Formula; Space group; System; Theory; Rigidity modulus [GPa]; Young's modulus [GPa]
LuScNi2P2; #164; -; r²SCAN; 69; 178
CdSiO3; #15; -; r²SCAN; 39; 103
MgTiN2; #166; -; GGA-PBE; 152.9; 366
CaLuIr4B4; #22; -; r²SCAN; 52; 143
Ba2CdBi2; #72; -; r2SCAN+rVV10; 15.3; 39.7
KBaRe2O6; #123; spin polarisation off; r²SCAN; 104; 268
Re4Pt5Pb; #65; -; GGA-PBE; 61; 168
Ba2PtTe; #225; -; r2SCAN+rVV10; 14; 38
La3MnAs3O; #160; -; r²SCAN; 41; 104
KNaB2S4; #2; -; r2SCAN+rVV10; 15; 37
TaIr; #63; -; GGA-PBE; 93.3; 250
KLaF4; #141; -; r2SCAN+rVV10; 27; 71